{"formula": "wurtzite-type ZnO(0001) with a hydroxyl coverage of 5.6 bridging OH per nm²", "case": "reaction O-H* + SiCl4 → O-SiCl3* + HCl (first ligand exchange), 1.08 nm² surface cell", "xc": "HSE06-D3(BJ)//r²SCAN+rVV10", "remark": "r2SCAN+rVV10 missed its lab check on barriers; the polar slab has an unscreened field; the products lie above the transition state; the saddle covers only part of the step", "activation barrier (from the adsorbed state) [eV]": 0.50, "transition-state energy (relative to the separated reactants) [eV]": -1.52}
{"formula": "Al2O3 on In0.5Ga0.5As(001) (cation-term.)", "case": "Ga atom (bonded to 1 O at 1.84 Å, 1 F at 1.87 Å and 2 As at 2.45 to 2.54 Å; bonded to the added F; 0.6 Å into the In0.5Ga0.5As from the interface) at a Ga dangling bond (backed by two As and one O) with added F (charge 0; at the interface) in a stack", "xc": "HSE06 ΔSCF", "remark": "atoms' shifts narrowly missed their lab check; one small model of the interface; the alloy is an ordered stand-in", "core-level Ga 2p binding-energy shift (relative to the mean line inside the In0.5Ga0.5As without the defect) [eV]": 0.06}